DFT results

[DFT-r2SCAN] yttrium hafnium oxide (Y2HfO5) [Pnma, orthorhombic]: vibrational free energy F_vib at T = 50 K = 62 meV/atom, vibrational free energy F_vib at T = 100 K = 60 meV/atom, vibrational free energy F_vib at T = 200 K = 51 meV/atom, vibrational free energy F_vib at T = 298 K = 34 meV/atom, vibrational free energy F_vib at T = 600 K = -57 meV/atom, vibrational free energy F_vib at T = 1000 K = -232 meV/atom